Computed values

According to ωB97M-V//ωB97X-D3(BJ), the gas-phase dissociation GeCl2(NCMe) → GeCl2 + MeCN (NCMe: acetonitrile) (remark: not checked against measurements) has a dissociation energy at 0 K of 0.48 eV.
According to PBE0-D3(BJ)//ωB97X-D3(BJ), the loss of one In atom from In(CF3) to give CF3 in the gas phase (remark: not checked against measurements) has a dissociation energy at 0 K of 2.30 eV.
At the CCSD(T)//ωB97X-D3(BJ) level, the gas-phase dissociation MeNHNH2 → CH3NNH2 + H (parent molecule: methylhydrazine) (remark: not checked against measurements) shows a dissociation energy at 0 K of 3.33 eV.
At the PBE0-D3(BJ)//ωB97X-D3(BJ) level, the reaction TaO2(OH)(g) → TaO2(g) + OH(g) (remark: not checked against measurements) shows a dissociation energy at 0 K of 4.80 eV.
At the r2SCAN-D4//ωB97X-D3(BJ) level, the reaction HONO(g) → NO(g) + OH(g) (parent molecule: nitrous acid) (remark: not checked against measurements) shows a dissociation energy at 0 K of 2.13 eV.
According to B2GP-PLYP-D3(BJ)//ωB97X-D3(BJ), CoClBr → CoCl + Br (gas phase) (remark: not checked against measurements; spin-contaminated; an electronic state is unsure) has a dissociation energy at 0 K of 4.03 eV.
At the PBE0-D3(BJ)//ωB97X-D3(BJ) level, the gas-phase dissociation InCl2(OtBu) → InCl(OtBu) + Cl (remark: not checked against measurements) shows a dissociation energy at 0 K of 3.64 eV.
According to B2GP-PLYP-D3(BJ)//ωB97X-D3(BJ), the gas-phase dissociation MoMeF4 → MoF4 + CH3 (remark: not checked against measurements) has a dissociation energy at 0 K of 1.85 eV.